Computed values

We ran r2SCAN on Ta3Ir2 (space group P4/mmm) and found that its enthalpy of formation is -0.50 eV per atom.
We ran r2SCAN on KRhSe2 (space group R-3m) and found that its enthalpy of formation is -0.87 eV per atom.
When Zr2CdAl (space group P4/mmm) is calculated with PBEsol, the enthalpy of formation is -0.34 eV per atom.
We ran LDA on CrCd3 (space group Pm-3m) (remark: not the ground state; doubtful: it includes the strain energy of another functional's geometry) and found that its enthalpy of formation is 0.40 eV per atom.